DFT results

Compound	Space group	Theory	Result
HoS (holmium monosulfide)	No. 225	r2SCAN	interband part of Im ε(ω) at a photon energy of 0.5 eV 5.0; interband part of Im ε(ω) at a photon energy of 0.75 eV 2.1; interband part of Im ε(ω) at a photon energy of 1 eV 1.4; interband part of Im ε(ω) at a photon energy of 1.25 eV 1.4; interband part of Im ε(ω) at a photon energy of 1.5 eV 1.2; interband part of Im ε(ω) at a photon energy of 2 eV 1.1
NbRuPtZn	I-4m2	r2SCAN	reflectance dip wavelength 600 nm; minimum reflectance of the dip 55 %